Compound & Space group & Functional & Calculated band-gap energy [eV] \\
\hline
V₈Re & I4/mmm & HSE12s & 0.0 \\